DFT results

According to r²SCAN molecular dynamics, the recoil ejection of Sr from the surface of bare tetragonal SrTiO3(001), TiO2-ended (kick along the outward normal to the Sr atom, which has 12 Sr-O bonds to the surface and lies 1.85 Å below the highest atom, 1.21 nm² cell at 0 K, one trajectory after a recoil of 21.69 eV) has a height of the Sr atom above its initial position at 61.48 fs of 3.59 Å, a height of the Sr atom above its initial position at 69.83 fs of 4.04 Å, a height of the Sr atom above its initial position at 80.58 fs of 4.57 Å, a height of the Sr atom above its initial position at 90.57 fs of 5.02 Å, a height of the Sr atom above its initial position at 104.59 fs of 5.55 Å and a height of the Sr atom above its initial position at 121.5 fs of 6.08 Å.